Calculated properties

compound, space group, case, functional, volume per atom [Å^3/atom]
SiBi4Se7, P-3m1, ε_biax = -1.5% in the (0001) plane, r2SCAN+rVV10, 27.1
Ir4Ru5Ni, P4/mmm, -, SevenNet-0 (machine-learned potential), 13.8